With r2SCAN+rVV10, we obtain for the reaction GeH4(g) + NH2* → NH(GeH3)* + H2(g) (exchange with a surface group; the two bonds swap partners) at a surface In atom on otherwise H-covered InN(0001) (H on three top atoms in four, a neighbouring In bears H, 1.30 nm² cell) (remark: the surface rearranged as it relaxed) a bond distance of the new Ge-N bond in the product state of 1.89 Å.

Calculations on Ge–Ge bond oxidation in Ge(OH)2F-GeH3 (a germanium cluster model) by H2O2 in aqueous solution (3 extra explicit H2O, [etchant] = 1 M, multistep oxidation pathway) with ωB97M-V/SMD//B3LYP-D4 (remark: this method missed its lab check) yield a Gibbs free energy of association of the separated reactants into the reactant complex at 25 °C of 23.7 kJ/mol, a Gibbs free energy change for forming the intermediate adduct from the separated reactants at 25 °C of 49.8 kJ/mol, a Gibbs free energy of TS2 (Ge–O formation, Ge–Ge and O–O cleavage, H transfer) relative to the separated reactants at 25 °C of 115.6 kJ/mol and a ΔG(separated reactants → product complex) at 25 °C of -338.6 kJ/mol.

With r2SCAN, we obtain for Mo migration by the interstitial mechanism in TaN (P-62m) a QTAIM charge of Mo in the ground-state configuration of -0.18 e, a magnetic moment of the molybdenum atom in the minimum-energy configuration of 0 Bohr magnetons, a relaxation volume in the lowest-energy state of 21.4 Å³, a shortest Mo-N distance in the lowest-energy state of 2.17 Å and a shortest Mo-Ta distance in the lowest-energy state of 2.32 Å.

Calculations on a ferroelectric Pca2_1 Hf0.5Zr0.5O2(001) film sandwiched between O-terminated IrO2(100) electrodes under short-circuit conditions (8 cation planes thick, ordered alloy, rutile IrO2 strained to fit the film, abrupt single-domain model, polarization counted from cubic fluorite, with 1/2 O removed for each outermost cation at its top interface, polarized away from the top interface) with RPBE on r2SCAN+rVV10 geometries (remark: not checked against measurements) yield an out-of-plane internal field E_int in the film (positive if parallel to the polarization) of -5.1 MV/cm.

Calculations on the reaction Ru(dmpd)2* + O* → Ru(CH3C(CH2)CHC(CH2)CH2)(dmpd)* + OH* on Ru(10-15) precovered with 5.9 O per nm² (1.69 nm² cell, dmpd: 2,4-dimethylpentadienyl) with harmonic transition-state theory on optB88-vdW//rev-vdW-DF2 (remark: the same calculation in rev-vdW-DF2 missed its lab check on clean surfaces' barriers; the layer rearranges into a higher form than its reference, and a lower one may exist; the search may have missed a lower arrangement of the layer; may be too fast, as any rise to the separated fragments isn't counted) yield a log10 of the forward rate constant in s⁻¹ at 200 °C, per site at unit coverages of -0.3, a log10 of the forward rate constant in s⁻¹ at 300 °C, per site at unit coverages of 2.0 and a log10 of the forward rate constant in s⁻¹ at 400 °C, per site at unit coverages of 3.7.

With r2SCAN on r2SCAN+rVV10 geometries, we obtain for a C atom (in C11H19O2; bonded to 4 C; one of 2 alike) of reacted 2,2,6,6-tetramethyl-3,5-heptanedione (enol) (split into C11H19O2 (on Zr) and H (on O)) on (-111)-oriented monoclinic ZrO2 after surface hydroxylation (4.5 × 10¹⁴ OH/cm² in bridging sites) (adsorbed at a surface density of 0.56 × 10¹⁴ per cm²) (remark: other products may be lower) a ground-state q_Bader(C) of 0.07 e, a q_Bader(C) with the core hole (hole charge included) of -1.00 e, an increase in the adsorbate's Bader electron population with the core hole (an overestimate of the charge transfer) of 0.11 and an initial-state ΔBE(C 1s) range across like atoms (max − min) of 0.09 eV.

With RPBE//r2SCAN+rVV10, we obtain for the etch step *Ga + *OH + HCl(g) + H2O(g) → *Ga-Cl + H2O(g) + H2O(g) (HCl turning OH into H2O, with H2O as the proton's relay) on β-Ga2O3(010) hydroxylated to 5.8 terminal OH and 5.8 bridging OH per nm² (1.37 nm² surface cell) (remark: not checked against measurements) a co-adsorption energy of the two reactant molecules (negative if bound) of -0.07 eV, a reaction energy from separated reactants to separated products of 0.05 eV, a rxn energy (sep. reactants → sep. products, best site found) of -0.54 eV and an energy change on forming the adsorbed products from the separated reactants of -0.84 eV.

With r2SCAN, we obtain for InAs (F-43m, #216) ([100] tensile test at a constant confining pressure of 4 GPa, other stresses relaxed, stress and strain measured from the hydrostatically compressed state) (remark: past the first instability in r2SCAN) a lateral strain normal to both the tensile axis and [010] at 22.5% elongation of -6.7 %, a lateral strain normal to both the tensile axis and [010] at 25% elongation of -7.3 %, a lateral strain normal to both the tensile axis and [010] at 27.5% elongation of -8.0 %, a lateral strain normal to both the tensile axis and [010] at 30% elongation of -8.9 %, a lateral strain normal to both the tensile axis and [010] at 32.5% elongation of -9.8 % and a lateral strain normal to both the tensile axis and [010] at 35% elongation of -11.2 %.

With RPBE ΔSCF on r2SCAN+rVV10 geometries, we obtain for an O atom (bonded to C; one of 3 alike) of intact adsorbed Cr(CO)6 on bare Mo(110) (coverage 0.89 per nm²) (remark: not checked against measurements; a charge-transfer final state, so the main line may lie higher) a BE(O 1s) + Φ(adsorbate-free surface) − BE(O 1s, O bonded to C in Cr(CO)6 gas) of -2.53 eV.

Calculations on the gas-phase protolysis W(CH3)4(OH)2 + H2O → W(CH3)3(OH)3 + CH4 with transition-state theory with Eckart tunneling on ωB97M-V//ωB97X-D3(BJ) (remark: this method missed its lab check on rates) yield a base-10 logarithm of the high-pressure-limit probability of reaction per collision at 100 °C of -12.4, a base-10 logarithm of the high-pressure-limit probability of reaction per collision at 200 °C of -10.9, a base-10 logarithm of the high-pressure-limit probability of reaction per collision at 300 °C of -9.9 and a base-10 logarithm of the high-pressure-limit probability of reaction per collision at 400 °C of -9.1.

With r2SCAN+rVV10, we obtain for the etch step (*O)3Si(OH) + H2O(g) + H2O(g) → (*O)2Si(OH)2 + *OH + H2O(g) (H2O breaking the Si-O back bond, with a second H2O as the proton's relay) on α-cristobalite SiO2(101) at 4.9 NH2/nm² (1.63 nm² surface cell) (remark: not checked against measurements; a better way to the gas may need less; the surface is metastable, as it has a lower form) a desorption energy of the gas-phase product of 0.45 eV.

With r2SCAN+rVV10 on r2SCAN geometries, we obtain for the recoil ejection of Hf from the surface of pristine monoclinic HfO2(-111) (kick 50° from the outward normal at a random open azimuth to the Hf atom with 6 Hf-O bonds to the surface, 0.91 Å below the highest atom, 1.31 nm² cell at 0 K) (remark: not checked against measurements) a vertical dissociation energy for removing a neutral hafnium atom at fixed geometry of 24.94 eV.

Calculations on a Bi dopant on a S site (Bi_S) in sphalerite (ZnS) with r2SCAN (remark: the spin is unsure) yield a Bi site-projected magnetic moment inside the PAW augmentation sphere, defect charge 0 of 0.42 Bohr magnetons.

With rev-vdW-DF2, we obtain for the conversion of adsorbed Rh(acac)(CO)2 into Rh(CH3C(O)CHC(CH2)O)(CO)2* and H* on Rh(211) pre-covered with 5.6 Al atoms nm⁻² (1.78 nm² cell, acac: acetylacetonate) (remark: this method missed its lab check on clean surfaces' barriers; it may split as it lands) a reaction barrier measured from the adsorbed reactant of 1.21 eV.

Calculations on the SiHCl3* → SiHCl2* + Cl* step on RhSi(011) with Si termination, MnP prototype, axes b < a < c, and 10.1 F per nm² preadsorbed (surface cell area 1.58 nm²) with rev-vdW-DF2 (remark: this method missed its lab check on clean surfaces' barriers; the layer has a lower arrangement that the search missed; the surface itself rearranges; counts from the reactant's rearranged layer; the top may be too high, as its layer is in a higher form than the reactant's; may include a further rebuilding of the surface) yield an ETS − E(gas-phase reactant) of 1.44 eV.

With RPBE, we obtain for lateral Ti diffusion within the coincidence-lattice interface of Cu(111) on N-terminated TiN(111) (4:3 heterointerface supercell, azimuthal angle 30°, misfit strain of -2.4% and -2.4% accommodated in TiN) (remark: the same calculation in r2SCAN missed its lab check; an idealized interface) a vacancy-mediated migration barrier of substitutional Ti on Cu sites along [-101], as an Ti–vacancy pair of 1.89 eV and a vacancy-mediated migration barrier of substitutional Ti on Cu sites along [1-21], as an Ti–vacancy pair of 1.89 eV.

Calculations on CH4 on the GaN(0001) surface with three Cl atoms per four top-layer Ga (not dissociated, surface concentration 0.95E14 cm-2) with HSE06-D3//r2SCAN+rVV10 (remark: not checked against measurements; the slab has an unscreened polarization field) yield an adsorption energy (negative if bound) of -0.14 eV.

Calculations on a Nb dopant on a B site (Nb_B) in Al7BN8 (Cm, #8) (atomically ordered alloy) with HSE06 yield a dNN(Nb–N) at q = -1 of 2.16 Å and a magnitude of the Nb displacement from its lattice site for defect charge -1 of 0.32 Å.

Calculations on the complex formed by a Ge dopant on an Al site and an Y dopant on an Al site (Ge_Al–Y_Al) in wurtzite AlN (charge 0, spin 1/2, about C1 symmetry, nucleus: Al with 4 N at 1.87 to 1.90 Å, 3.17 Å from the atom with the most spin) with r2SCAN on HSE06 geometries (remark: this charge is never the stable one) yield a ²⁷Al quadrupolar coupling constant of -1.90 MHz and a site spin magnetisation (Voronoi-cell integration) of 0.012 electrons.

Calculations on a N dopant on an O site (N_O) in bixbyite La2O3 with HSE06 (remark: this charge state isn't settled) yield a dNN(N–O) at q = +5 of 1.25 Å, a magnitude of the N displacement from its lattice site for defect charge +5 of 2.43 Å, a dNN(N–O) at q = +4 of 1.35 Å, a magnitude of the N displacement from its lattice site for defect charge +4 of 2.38 Å, a dNN(N–O) at q = +2 of 1.37 Å and a magnitude of the N displacement from its lattice site for defect charge +2 of 1.88 Å.

With r2SCAN, we obtain for Mg_i in amorphous Pd80Si20 (relaxed from the largest voids, site-averaged) (remark: a learned potential made the glass) a Bader charge of Mg at rest of 1.61 e, a Bader volume of Mg at its equilibrium site of 5.4 Å³, a Mg magmom, relaxed site of 0 Bohr magnetons and a first-neighbour distance of the Mg atom at its local energy minimum of 2.53 Å.

With RPBE//rev-vdW-DF2, we obtain for the reaction Al(CH3CH(CH2)CH3)* → Al* + CH3CH(CH2)CH3* on Al-terminated D023-ZrAl3(110) a reaction barrier measured from the adsorbed reactant of 0.85 eV.

Calculations on an ordered monolayer of the alkyne C12H5F17 (R-C≡CH → RCC* + ½ H2, R = 1H,1H,2H,2H-perfluorodecyl) on clean Ir(111) (packing density 2.62 molecules/nm², 1 per supercell) with r2SCAN+rVV10 on rev-vdW-DF2 geometries (remark: this kind of calculation missed its lab check; such changes were mostly too negative) yield a WF shift vs. uncoated substrate of -0.61 eV.

With DLPNO-CCSD(T)/CBS//B3LYP-D4 plus ωB97M-V/SMD solvation, we obtain for reaction of aqueous OH⁻ with the B(NH2)2–NHB(NH2)2 cluster (BN model) breaking the B–N bond (3 additional explicit water molecules, 1 M etchant, associative mechanism) (remark: this method missed its lab check; the change with temperature is unreliable) a base-10 logarithm of the per-bond Eyring rate in s⁻¹ at 80 °C and an etchant concentration of 1 mol L⁻¹ of -3.9.

With ωB97M-V//ωB97X-D3(BJ), we obtain for the gas-phase dissociation TaO(OH)(OtBu)2 → TaO(OtBu)2 + OH (remark: not checked against measurements) a D_0 of 5.50 eV.

With r2SCAN+rVV10//rev-vdW-DF2, we obtain for the elementary step AlI3* + NiCl2* → AlClI3* + NiCl* on Al-terminated Ni2Al3(10-11) (remark: this method puts whole depositions too far uphill; an adsorbate has partly split) a ΔE of reaction with adsorbates at infinite separation of 0.47 eV.

With HSE06 on r2SCAN geometries, we obtain for a Zn atom (bonded to 4 O; 3.23 Å from the defect) at an O vacancy holding one H (charge -1; as H on metal; the missing O was bonded to 2 Ga and 1 Zn; nearest metals Ga at 1.5 Å, Ga at 1.5 Å, Zn at 2.1 Å, Zn at 3.5 Å and Zn at 3.6 Å) in a-InGaZnO (In:Ga:Zn = 1:4:1) (remark: such values missed their lab check; a learned potential made the glass; metals trap two of the electrons, and in HSE06 such forms are almost never as stable as charge +1) a QCC C_Q for Zn-67 of 16.2 MHz.

Calculations on one NO molecule in amorphous As2Se3 (at one cell's bottleneck, centred 1.96 Å from the nearest atom of the undisturbed glass, closest contact N to Se 2.66 Å) with transition-state theory on r2SCAN+rVV10 (remark: not checked against measurements; a learned potential made the glass; the search can miss sites where the gas takes an electron or reacts; uncertain by an order of magnitude or more; a real film may be far more permeable) yield a log10(P in mol/m/s/Pa) for the given cell, dilute-gas regime, 25 °C of -22.7, a log10(P in mol/m/s/Pa) for the given cell, dilute-gas regime, 200 °C of -20.0 and a log10(P in mol/m/s/Pa) for the given cell, dilute-gas regime, 400 °C of -18.6.

With PBEsol, we obtain for a random distribution of Ni on the Al sublattice of AlNi3 (Pm-3m, #221) (23% of Al sites or 5.8 defects per 100 total sites, initial magnetic moments parallel) (remark: any ferromagnetism of this host is weak, and may not be real) an electronic density of states at the Fermi energy, N(EF) of 1.1 states/(eV atom).

Calculations on gaseous SbH2(OSiMe3) (name: dihydrido(trimethylsiloxo)antimony) with ωB97X-D3(BJ) yield a Sb–H distance (center to ligand) of 1.716 Å, an antimony–oxygen distance of 1.947 Å, a H–Sb–H interatomic angle of 90 deg, a minimum bond angle θ(H–Sb–O) of 96 deg and a maximum H–Sb–O valence angle of 97 deg.

With PBEsol (partly with r2SCAN force constants) + T-matrix and Boltzmann transport, we obtain for N at an interstitial site (N_i) in wurtzite ZnO (P63mc, #186) (defect charge +1, spin moment 2 μB, concentration 1·10²⁰ cm⁻³, neglecting scattering by free electrons and holes) (remark: the same calculation in r2SCAN missed its lab check on dopants that give free carriers; the defect's scattering is probably a little low; leaves out scattering by the defect's spin or reorientation; from a small supercell, whose images affect the defect strongly) an average phonon-defect relaxation rate 1/τ at 1.5 THz, force-constant change only of 1.6 ns⁻¹, an average phonon-defect relaxation rate 1/τ at 2 THz, force-constant change only of 9.2 ns⁻¹, an average phonon-defect relaxation rate 1/τ at 3 THz, force-constant change only of 46 ns⁻¹ and an average phonon-defect relaxation rate 1/τ at 4 THz, force-constant change only of 40 ns⁻¹.

With PBEsol (partly with r2SCAN force constants) + T-matrix, we obtain for V_Zn in ZnTe (F-43m, #216) (q = -2) (remark: not checked against measurements; the defect's scattering is probably a little low; a charged defect's resonance can depend on the cell's size; a lower structure may have been missed; this charge state may not be the stable one) a lowest phonon scattering resonance frequency (sharp or broad) from phase-shift analysis of 2.3 THz.